Al₅GaIr₆ [#65]
functional: SevenNet-0 (machine-learned potential)
bulk modulus K: 236 GPa

Co₄Ta₅W [#123]
functional: PET-OMat-S (machine-learned potential)
bulk modulus K: 203 GPa

Pt₅V₃ [#65]
functional: DFT-PBEsol
bulk modulus K: 270 GPa

RbS₂Yb [#194]
functional: DFT-PBEsol
bulk modulus K: 49 GPa

Hg2SiSe4 [I-42m]
functional: MACE-MPA-0 (machine-learned potential)
bulk modulus K: 26 GPa

AsCaO₆V [#149]
functional: PET-MAD-S 1.6 (machine-learned potential)
bulk modulus K: 123 GPa

Co₂Si₂V [#139]
functional: DFT (r2SCAN)
remark: doubtful: a missing or small moment may come from starting with too little spin, or none
bulk modulus K: 204 GPa

Cu₄HfSc₅ [#123]
functional: PET-OMat-S (machine-learned potential)
bulk modulus K: 83 GPa

Be2Zn3SSe4 [R3m]
functional: MACE-MPA-0 (machine-learned potential)
bulk modulus K: 65 GPa

Co₂GeSiZr [#107]
functional: PET-OMat-S (machine-learned potential)
bulk modulus K: 165 GPa

NSn₂Zn [#194], cell parameters taken from Ti₂ZnN
functional: DFT-PBEsol
bulk modulus K: 310 GPa

LaO₃Y [#74]
functional: DFT (r2SCAN)
bulk modulus K: 136 GPa

PdSn₄Sr [#63]
functional: PET-OMAD-S (machine-learned potential)
bulk modulus K: 57 GPa

La₂ScSn₂ [#71]
functional: hybrid DFT (HSE06)
bulk modulus K: 61 GPa

Hg2Tl4SeO [P2/m]
functional: SG4
bulk modulus K: 19 GPa

Co₃IrNi₂ [#38]
functional: DFT (r2SCAN)
bulk modulus K: 239 GPa

C₂Fe₂Pr [#139]
functional: PET-OMat-S (machine-learned potential)
bulk modulus K: 152 GPa

P₂Sn [#205]
functional: DFT (r2SCAN)
bulk modulus K: 77 GPa

S₈Se₂Sn₄Ti [#12]
functional: PET-OMat-S+D3(BJ) (machine-learned potential)
bulk modulus K: 32 GPa

Cd₇Sn₂ [#162]
functional: MACE-MPA-0 (machine-learned potential)
bulk modulus K: 36 GPa

CoFe₄Pt₃ [#12]
functional: SevenNet-l3i5 (machine-learned potential)
bulk modulus K: 203 GPa

AlAuMg₂Te₄ [#121], cell parameters taken from Mg₂AgAlTe₄
functional: MACE-MPA-0 (machine-learned potential)
bulk modulus K: 39 GPa

ordered Hf₀.₂₅Zr₀.₂₅Ti₀.₅PdCuIn [#121]
functional: PET-OMat-S (machine-learned potential)
bulk modulus K: 127 GPa

Ta5RuGe2 [P-4m2]
functional: DFT-PBEsol
bulk modulus K: 219 GPa